Computed values

At the SCAN level, Au4InSb in F-43m (P = 4 GPa) shows a volume of 19.5 Å³/atom.